Calculated properties

r2SCAN+U and HSE06 predicts that Ba3Mn2PtO9 (R-3m, rhombohedral) has a highest polar LO phonon frequency of 737 1/cm.
r2SCAN and r2SCAN+rVV10 predicts that Nb3TeI7 (P3m1, trigonal) has a highest polar LO phonon frequency of 274 1/cm.
r2SCAN and r2SCAN+rVV10 gives matlockite-type BaBrF a highest polar LO phonon frequency of 328 1/cm.
r2SCAN+U and HSE06 predicts that CoB4O7 (Cmcm) has a highest polar LO phonon frequency of 1347 1/cm.